First-principles data

intermetallic Nb₅RhIr₄ (No. 123) by r2SCAN meta-GGA → EFG V_zz (Rh) 4.26 ×10²¹ V/m², Rh-site field-gradient asymmetry parameter 0.00
Mn3B (Cmcm) by r2SCAN meta-GGA → EFG V_zz (B) -0.37 ×10²¹ V/m², B-site field-gradient asymmetry parameter 0.72, B quadrupolar coupling constant C_Q (absolute value) 0.365 MHz, frequency of the uppermost B NQR line 0.197 MHz
AlTiTaO₆ (aluminum titanium tantalum oxide) (No. 163) by r2SCAN meta-GGA → EFG V_zz (O) -3.49 ×10²¹ V/m², O-site field-gradient asymmetry parameter 0.79, O quadrupolar coupling constant C_Q (absolute value) 2.16 MHz, frequency of the uppermost O NQR line 0.592 MHz
Rb₂TlAlCl₆ (rubidium thallium aluminum chloride) (No. 14) by r2SCAN+rVV10 → EFG V_zz (Rb) -2.12 ×10²¹ V/m², Rb-site field-gradient asymmetry parameter 0.25, Rb quadrupolar coupling constant C_Q (absolute value) 6.84 MHz, frequency of the uppermost Rb NQR line 3.46 MHz, EFG V_zz (Tl) 1.80 ×10²¹ V/m², Tl-site field-gradient asymmetry parameter 0.44
Cs2CaTe2 (Ibam) by r2SCAN+rVV10 → EFG V_zz (Cs) -4.66 ×10²¹ V/m², Cs-site field-gradient asymmetry parameter 0.05, Cs quadrupolar coupling constant C_Q (absolute value) 0.386 MHz, frequency of the uppermost Cs NQR line 0.083 MHz, EFG V_zz (Ca) -1.42 ×10²¹ V/m², Ca-site field-gradient asymmetry parameter 0.22
intermetallic CoRhAl₂ (No. 123) by r2SCAN meta-GGA → EFG V_zz (Al) -0.66 ×10²¹ V/m², Al-site field-gradient asymmetry parameter 0.45, Al quadrupolar coupling constant C_Q (absolute value) 2.33 MHz, frequency of the uppermost Al NQR line 0.675 MHz
intermetallic Ba₂RhAuZn₆ (No. 225) by r2SCAN meta-GGA → EFG V_zz (Ba) 0.00 ×10²¹ V/m², EFG V_zz (Rh) 0.00 ×10²¹ V/m², EFG V_zz (Au) 0.00 ×10²¹ V/m², EFG V_zz (Zn) -13.2 ×10²¹ V/m², Zn-site field-gradient asymmetry parameter 0.00, Zn quadrupolar coupling constant C_Q (absolute value) 38.8 MHz
Sr₂RuGaN (strontium ruthenium gallium nitride) (No. 123) by r2SCAN meta-GGA → EFG V_zz (Sr) -8.80 ×10²¹ V/m², Sr-site field-gradient asymmetry parameter 0.49, Sr quadrupolar coupling constant C_Q (absolute value) 64.9 MHz, frequency of the uppermost Sr NQR line 10.6 MHz, EFG V_zz (Ru) -18.2 ×10²¹ V/m², Ru-site field-gradient asymmetry parameter 0.00
intermetallic CaHfCu₁₀ (No. 47) by r2SCAN meta-GGA → EFG V_zz (Ca) 2.85 ×10²¹ V/m², Ca-site field-gradient asymmetry parameter 0.26, Ca quadrupolar coupling constant C_Q (absolute value) 2.82 MHz, frequency of the uppermost Ca NQR line 0.599 MHz, EFG V_zz (Hf) 19.8 ×10²¹ V/m², Hf-site field-gradient asymmetry parameter 0.32
D019 Co3Pt (P63/mmc) by r2SCAN meta-GGA → EFG V_zz (Co) 1.30 ×10²¹ V/m², Co-site field-gradient asymmetry parameter 0.03, Co quadrupolar coupling constant C_Q (absolute value) 13.2 MHz, frequency of the uppermost Co NQR line 2.82 MHz
intermetallic Zr₂WNi (No. 123) by r2SCAN meta-GGA → EFG V_zz (Zr) 3.62 ×10²¹ V/m², Zr-site field-gradient asymmetry parameter 0.00, Zr quadrupolar coupling constant C_Q (absolute value) 15.4 MHz, frequency of the uppermost Zr NQR line 4.62 MHz, EFG V_zz (W) 19.1 ×10²¹ V/m², W-site field-gradient asymmetry parameter 0.00
TlCaHgBr₅ (thallium calcium mercury bromide) (No. 15) by r2SCAN+rVV10 → EFG V_zz (Tl) 13.1 ×10²¹ V/m², Tl-site field-gradient asymmetry parameter 0.05, EFG V_zz (Ca) -2.03 ×10²¹ V/m², Ca-site field-gradient asymmetry parameter 0.19, Ca quadrupolar coupling constant C_Q (absolute value) 2.00 MHz, frequency of the uppermost Ca NQR line 0.427 MHz
NbVCSe₂ (No. 156) by r2SCAN+rVV10 → EFG V_zz (Nb) -1.65 ×10²¹ V/m², Nb-site field-gradient asymmetry parameter 0.00, Nb quadrupolar coupling constant C_Q (absolute value) 12.7 MHz, frequency of the uppermost Nb NQR line 2.12 MHz, EFG V_zz (V) -1.76 ×10²¹ V/m², V-site field-gradient asymmetry parameter 0.00
LiMnCrF₆ (lithium manganese chromium fluoride) (No. 163) by r2SCAN+U → EFG V_zz (F) -7.35 ×10²¹ V/m², F-site field-gradient asymmetry parameter 0.91
intermetallic TaNi₅Zn₄ (No. 123) by r2SCAN meta-GGA → EFG V_zz (Ta) -5.96 ×10²¹ V/m², Ta-site field-gradient asymmetry parameter 0.00, Ta quadrupolar coupling constant C_Q (absolute value) 457 MHz, frequency of the uppermost Ta NQR line 97.9 MHz
Gd₂Ru₃Ge₅ (gadolinium ruthenium germanide) (No. 72) by r2SCAN meta-GGA → EFG V_zz (Gd) 6.78 ×10²¹ V/m², Gd-site field-gradient asymmetry parameter 0.36, Gd quadrupolar coupling constant C_Q (absolute value) 208 MHz, frequency of the uppermost Gd NQR line 106 MHz